Simulation summary

| Crystal | Space group | Functional | Ionisation energy by DD-RSH-CAM [eV] | Electron affinity by DD-RSH-CAM [eV] |
|---|---|---|---|---|
| ZnSnN2(010) surface | Pmc21 | DD-RSH-CAM, as a correction to r2SCAN | 6.24 | 4.83 |